DFT results

Q: What does SevenNet-0 (machine-learned potential) give for Rb2MoWCl12 (space group R-3m) (remark: doubtful: it relaxed to a cell whose proportions differ from the given one's by over 8%)?
A: The atomic volume is 32.0 Å3/atom.

Task: estimate the DFT (r2SCAN) result for a (110) slab of TiTe$_{4}$ (space group P4/mcc) (13.7 Å thick).
Answer: γ$_{surf}$ 0.14 J m⁻²

Q: What does DFT (r2SCAN) give for a neutral Cl-on-Tl antisite in TlO3Cl (space group R3m) (35-atom cell) (remark: doubtful)?
A: The largest atomic spin magnetic moment is 0.535 μ_B.

Task: estimate the HSEsol result for a (100) slab of Zr$_{2}$Ni$_{2}$Sb (space group P4/mbm) (10.2 Å thick) (remark: doubtful: it includes the strain energy of another functional's geometry).
Answer: γ$_{surf}$ 1.94 J m⁻²

Task: estimate the hybrid DFT (HSE06) result for a substitutional rhodium impurity at the tantalum site (RhTa) in anti-CdI2-type ditantalum carbide (substituted fraction x = 1/18).
Answer: energy of substitution 2.01 eV

Task: estimate the PBEsol+D3 result for a substitutional mercury impurity at the cadmium site (HgCd) (next to 4 Te) in PbCd$_{2}$STe$_{2}$ (space group P3m1) (substituted fraction x = 1/8) (remark: doubtful: it includes the strain energy of another functional's geometry).
Answer: energy of substitution 0.49 eV

Q: What does r²SCAN+D3(BJ) give for a (110) slab of Ta$_{5}$WMo$_{4}$ (space group P4/mmm) (4.5 Å thick)?
A: The DOS near E$_{F}$ (about ±0.2 eV) is 1.268 states/eV per atom.

Task: estimate the BEEF-vdW result for Zr$_{6}$FeCo$_{5}$ (space group Cmmm).
Answer: DOS near E$_{F}$ (about ±0.4 eV) 0.833 states/eV per atom, electron spin polarization in an energy window around E$_{F}$ 24.33 % and largest atomic spin magnetic moment 1.102 μ_B

Q: What does vdW-DF-C09 give for the (100) surface of Mg3ZnO4 (space group Imm2) (3.5 Å film) (remark: doubtful: it includes the strain energy of another functional's geometry)?
A: The γ$_{surf}$ is 1.45 J m⁻².

Task: estimate the r²SCAN+D3(BJ) result for a (001) slab of UTcC$_{2}$ (space group Pnma) (16.4 Å thick).
Answer: γ$_{surf}$ 3.13 J m⁻²

Q: What does MS1 give for Pt$_{2}$Te$_{3}$Se (space group Pmc2$_{1}$)?
A: The DOS near E$_{F}$ (about ±0.4 eV) is 0.372 states/eV per atom.

Task: estimate the DFT (PBEsol) result for the (100) surface of AgCuIn2Te4 (space group I-42m) (6.3 Å film).
Answer: γ$_{surf}$ 0.65 J m⁻²